DFT (r2SCAN) predicts that SnPt6Fe [P4/mmm] has an average QTAIM atomic volume of Fe of 9.6 Å^3, an average QTAIM atomic volume of Pt of 16.8 Å^3 and an average QTAIM atomic volume of Sn of 13.5 Å^3.